DFT results

InMg15 (P-6m2) was studied in r2SCAN, where its ħω_p equals 5.90 eV, its vF,rms equals 9.04 ×10⁵ m/s, its ρ0λ product equals 13.6 ×10⁻¹⁶ Ω m², its ħω_p,min equals 5.86 eV, its largest principal plasma frequency equals 5.92 eV and its ρλ product along the best axis equals 13.4 ×10⁻¹⁶ Ω m².

Within r2SCAN+rVV10, PtPd5Ba12 (C2/m) is found to have a ħω_p of 2.16 eV, a vF,rms of 4.29 ×10⁵ m/s, a ρ0λ product of 46.4 ×10⁻¹⁶ Ω m², a ħω_p,min of 2.13 eV, a largest principal plasma frequency of 2.20 eV and a ρλ product along the best axis of 42.6 ×10⁻¹⁶ Ω m².

Within r2SCAN, Fe2IrPt (I4/mmm) is found to have a ħω_p of 4.72 eV, a vF,rms of 4.72 ×10⁵ m/s, a ρ0λ product of 11.1 ×10⁻¹⁶ Ω m², a ħω_p,min of 3.70 eV, a largest principal plasma frequency of 6.28 eV and a ρλ product along the best axis of 6.37 ×10⁻¹⁶ Ω m².

Within r2SCAN, AlRu3Ti4 (Pmmm) is found to have a ħω_p of 2.90 eV, a vF,rms of 3.45 ×10⁵ m/s, a ρ0λ product of 22.0 ×10⁻¹⁶ Ω m², a ħω_p,min of 2.35 eV, a largest principal plasma frequency of 3.24 eV and a ρλ product along the best axis of 18.1 ×10⁻¹⁶ Ω m².

Within r2SCAN, Ca3MgNi14 (R3m) is found to have a ħω_p of 3.02 eV, a vF,rms of 2.60 ×10⁵ m/s, a ρ0λ product of 16.2 ×10⁻¹⁶ Ω m², a ħω_p,min of 2.36 eV, a largest principal plasma frequency of 3.31 eV and a ρλ product along the best axis of 14.2 ×10⁻¹⁶ Ω m².

Ni5Fe2Zr2 (C2/m) was studied in r2SCAN, where its ħω_p equals 3.01 eV, its vF,rms equals 2.91 ×10⁵ m/s, its ρ0λ product equals 17.8 ×10⁻¹⁶ Ω m², its ħω_p,min equals 2.40 eV, its largest principal plasma frequency equals 3.28 eV and its ρλ product along the best axis equals 15.6 ×10⁻¹⁶ Ω m².

Within r2SCAN, SnFe2Sc6 (Immm) is found to have a ħω_p of 1.62 eV, a vF,rms of 1.68 ×10⁵ m/s, a ρ0λ product of 35.3 ×10⁻¹⁶ Ω m², a ħω_p,min of 1.20 eV, a largest principal plasma frequency of 2.02 eV and a ρλ product along the best axis of 23.1 ×10⁻¹⁶ Ω m².

GaAuBa (P213) was studied in r2SCAN, where its ħω_p equals 1.95 eV, its vF,rms equals 4.30 ×10⁵ m/s and its ρ0λ product equals 57.8 ×10⁻¹⁶ Ω m².